| Crystal | Space group | System | Theory | Remark | Ge local moment for q = +1 (PAW sphere) [μB] | Ge local moment for q = 0 (PAW sphere) [μB] | Ge local moment for q = -1 (PAW sphere) [μB] |
|---|---|---|---|---|---|---|---|
| Mg3CdTe4 (magnesium cadmium telluride) | P-43m | Ge incorporated on the Te sublattice (GeTe), atomically ordered alloy | r2SCAN+rVV10 | the spin is unsure | 0.85 | 0.56 | 0.28 |